## F6 Mg1 Ni1 (space group R-3, No. 148)
r2SCAN+U results
r2SCAN phonon thermal conductivity κ_ph in the direction of poorest heat conduction at 300 K: 9.39 W/(m K)
lattice thermal conductivity anisotropy κ_max/κ_min at 300 K (r2SCAN): 1.3
mean phonon Γ/ω at 300 K (r2SCAN BTE): 1.8 %
highest principal lattice thermal conductivity (LTC) at 300 K from an r2SCAN phonon BTE calculation: 12.67 W/(m K)
MFP below which phonons contribute 50% of κ_lat at 300 K (r²SCAN, BTE): 37.2 nm
lattice contribution to the thermal conductivity at 300 K (directional average, single isotope per element, r2SCAN + BTE): 10.55 W/(m K)